At the optB86b-vdW on r2SCAN geometries level, dissolved Cd in MoC in P-6m2 (rich limits set by the pure elements or spontaneous vacancies, ignoring other compounds) (remark: the same calculation in r2SCAN missed its lab check; this route is in doubt) shows an equilibrium activation energy for diffusion by the C vacancy mechanism, relative to its most stable site (Mo-rich limit) of 7.18 eV and an equilibrium Ea for C-vacancy-assisted diffusion from the ground-state site, C-rich of 8.53 eV.